{"formula": "ScPtCu2", "sg": "P4/mmm", "case": "(111) surface", "xc": "DFT (r2SCAN)", "WF [eV]": 4.17}
{"formula": "Ti2MoGe2", "sg": "P4/mbm, tetragonal", "case": "(111) face", "xc": "DFT (r2SCAN)", "WF [eV]": 4.34}
{"formula": "CaSi (calcium monosilicide)", "sg": "Pnma, orthorhombic", "case": "(001) face", "xc": "DFT (r2SCAN)", "WF [eV]": 3.14}
{"formula": "Ti3CO2", "sg": "Fddd, orthorhombic", "case": "(010) face", "xc": "DFT (r2SCAN)", "WF [eV]": 2.50}
{"formula": "V5Si4", "sg": "P41212, tetragonal", "case": "(110) face", "xc": "DFT-PBEsol", "WF [eV]": 4.78}
{"formula": "Ni3Pt7", "sg": "C2/m, monoclinic", "case": "(11-2) face", "xc": "DFT (r2SCAN)", "WF [eV]": 5.26}
{"formula": "Bi3AsSe3", "sg": "R3m, rhombohedral", "case": "(11-20) face", "xc": "DFT (r2SCAN)", "WF [eV]": 4.56}
{"formula": "Ba6Ga2O", "sg": "P21/c, monoclinic", "case": "(001) face", "xc": "DFT (r2SCAN)", "WF [eV]": 2.20}
{"formula": "Zr13Zn2", "sg": "P-1, triclinic", "case": "(032) face", "xc": "DFT (r2SCAN)", "WF [eV]": 3.86}
{"formula": "LiRhIn2", "sg": "Fm-3m, cubic", "case": "(210) face", "xc": "DFT-PBEsol", "WF [eV]": 3.96}
{"formula": "Er3CuGa2Al3", "sg": "P-62m, hexagonal", "case": "(10-10) face", "xc": "DFT (r2SCAN)", "WF [eV]": 3.35}
{"formula": "Zr5AlSb3", "sg": "P63/mcm", "case": "(21-30) surface", "xc": "DFT (r2SCAN)", "WF [eV]": 3.82}
{"formula": "FeCo4Ni4", "sg": "I4/mmm, tetragonal", "case": "(110) face", "xc": "DFT (r2SCAN)", "WF [eV]": 4.49}
{"formula": "La2Ni2Ir", "sg": "Immm, orthorhombic", "case": "(013) face, spin polarisation off", "xc": "r²SCAN+rVV10", "WF [eV]": 2.98}
{"formula": "WCo3", "sg": "P-6m2, hexagonal", "case": "(11-20) face", "xc": "DFT (r2SCAN)", "WF [eV]": 4.20}
{"formula": "A15 Mo3Pt", "sg": "Pm-3n", "case": "(110) surface", "xc": "r²SCAN+rVV10", "WF [eV]": 4.31}
{"formula": "La5Al2", "sg": "C2/c", "case": "(201) surface", "xc": "DFT (r2SCAN)", "WF [eV]": 3.07}
{"formula": "W11Al4", "sg": "P-1, triclinic", "case": "(211) face", "xc": "DFT (r2SCAN)", "WF [eV]": 4.84}
{"formula": "Ti3IrN", "sg": "Cmcm, orthorhombic", "case": "(110) face", "xc": "DFT-PBEsol", "WF [eV]": 3.49}
{"formula": "Ta2Mn", "sg": "I4/mmm", "case": "(105) surface, no spin", "xc": "DFT (r2SCAN)", "WF [eV]": 4.29}
{"formula": "Pt3Cd", "sg": "Pm-3m, cubic", "case": "(110) face", "xc": "DFT (r2SCAN)", "WF [eV]": 4.85}
{"formula": "Zr3NiAs2", "sg": "Pnma", "case": "(201) surface, no spin", "xc": "DFT (r2SCAN)", "WF [eV]": 3.51}
{"formula": "Ta2N (tantalum heminitride)", "sg": "P42/mnm, tetragonal", "case": "(211) face", "xc": "DFT (r2SCAN)", "WF [eV]": 3.72}
{"formula": "BaPt2Al5", "sg": "Immm, orthorhombic", "case": "(100) face", "xc": "DFT (r2SCAN)", "WF [eV]": 3.81}
{"formula": "CaNiIn2", "sg": "Cmcm", "case": "(041) surface, no spin", "xc": "DFT (r2SCAN)", "WF [eV]": 3.49}
{"formula": "La2Zn3Ga5", "sg": "Ibam, orthorhombic", "case": "(130) face", "xc": "DFT (r2SCAN)", "WF [eV]": 3.65}
{"formula": "Zr5Sb3N", "sg": "P63/mcm", "case": "(0001) surface", "xc": "DFT (r2SCAN)", "WF [eV]": 3.23}
{"formula": "Th5Tc3", "sg": "P63/mcm, hexagonal", "case": "(10-12) face", "xc": "DFT-PBEsol", "WF [eV]": 3.34}
{"formula": "B2 ruthenium monosilicide", "case": "(100) face", "xc": "DFT-PBEsol", "WF [eV]": 4.62}
{"formula": "ZrZnGa2", "sg": "P4/mmm, tetragonal", "case": "(211) face", "xc": "DFT (r2SCAN)", "WF [eV]": 4.03}
{"formula": "La2Au3Ge", "sg": "Fmmm, orthorhombic", "case": "(111) face", "xc": "DFT (r2SCAN)", "WF [eV]": 3.70}
{"formula": "TiAlGe", "sg": "Cmcm, orthorhombic", "case": "(131) face", "xc": "DFT (r2SCAN)", "WF [eV]": 4.19}